Q: What does r2SCAN give for La₄NiO₈ (Cmmm) ([010]–[001] shear strain: +3%)?
A: The mean nearest-neighbour (NN) spacing is 2.078 Å, the shortest Ni–neighbor distance in the first coordination shell is 1.829 Å and the longest center-to-vertex distance in the Ni coordination polyhedron is 1.994 Å.

Task: estimate the r²SCAN+rVV10 result for HfCo3B2 (P6/mmm).
Answer: calculated VBM–CBM gap 0.0 eV